Calculated properties

DFT (PBEsol) gives a neutral Cd antisite on the Hg site (CdHg) in tetragonal CdGeHgSe4 (space group I-4, No. 82) (35-atom supercell, referenced to the pure elements) an E_form of -0.61 eV.

DFT (PBEsol) gives a neutral vacancy on the O sublattice (VO) (next to 4 In) in monoclinic In4O8Sn (space group C2/m, No. 12) (26-atom supercell, referenced to the pure elements) an E_form of 3.61 eV.

BEEF-vdW predicts that a neutral vacancy on the Ba sublattice (VBa) in monoclinic B2Ba2Pt7Sr (space group C2/m, No. 12) (36-atom supercell, referenced to the pure elements) (remark: doubtful: it includes the strain energy of another functional's geometry) has an E_form of 1.67 eV.

DFT (PBEsol) gives neutral N in an interstitial position (N_i) in rhombohedral Cu5Mg (space group R32, No. 155) (Mg-rich limit, 24-atom supercell) an E_form of 1.04 eV.

HSE06 hybrid DFT predicts that a neutral Ag vacancy (next to 4 Ag and 8 Pt) in Pt5Ag3 (space group Cmmm) (32-atom cell, Pt-rich) (remark: doubtful: it includes the strain energy of another functional's geometry) has an E_form of 1.08 eV.

r2SCAN meta-GGA predicts that a neutral Au vacancy in PdAu (space group C2/m) (36-atom cell, Pd-rich) has an E_form of 1.12 eV.

r2SCAN+D3(BJ)-ATM gives a neutral vacancy on the Ga sublattice (VGa) (site 1 of 2) in monoclinic Ga2GeMg3O8 (space group Cm, No. 8) (28-atom supercell, referenced to the pure elements) an E_form of 9.34 eV.

MACE-MPA-0 (machine-learned potential) gives a neutral vacancy on the N sublattice (VN) in rhombohedral K4N6O12Ru (space group R-3, No. 148) (46-atom supercell, referenced to the pure elements) an E_form of 1.21 eV.